Hf2CdB3 [R-3m] was studied in r2SCAN, where its average volume per atom equals 12.8 A^3/atom.

Within r2SCAN, Au2Al3Si5 [P-3m1] is found to have an average volume per atom of 19.5 A^3/atom.

MoNi3As3 [Cm] was studied in r²SCAN+rVV10, where its average volume per atom equals 13.9 A^3/atom.

Within r2SCAN, Y4MnN5 [C2/m] is found to have an average volume per atom of 13.5 A^3/atom.

Within r²SCAN+rVV10, NiCoTe3 [R-3m] is found to have an average volume per atom of 21.9 A^3/atom.

Within r2SCAN, Zn2Co3MoS8 [P-43m] is found to have an average volume per atom of 16.2 A^3/atom.

Ti3OsIr [C2/m] was studied in PBEsol, where its average volume per atom equals 14.6 A^3/atom.

Ni4Co3V9B18N18Cl32 [Cm] was studied in r²SCAN+rVV10, where its average volume per atom equals 16.4 A^3/atom.

PdHf2O6 [Pca21] was studied in r2SCAN, where its average volume per atom equals 11.2 A^3/atom.

Ti7MnAl24 [P4/mmm] was studied in r2SCAN, where its average volume per atom equals 15.5 A^3/atom.

BiSc3O6 [R-3] (no spin) was studied in r²SCAN+rVV10, where its average volume per atom equals 13.3 A^3/atom.

Ca2Sc2O5 [C2/m] was studied in r2SCAN, where its average volume per atom equals 13.3 A^3/atom.

Within r2SCAN, CrAu7Bi [P4mm] is found to have an average volume per atom of 20.1 A^3/atom.

OsSe6 [P-3] was studied in r²SCAN+rVV10, where its average volume per atom equals 23.5 A^3/atom.

SrCr3Si [P21/m] was studied in r2SCAN, where its average volume per atom equals 19.3 A^3/atom.

Ca2LaYMg2Ta2O12 [P1] was studied in r2SCAN, where its average volume per atom equals 12.1 A^3/atom.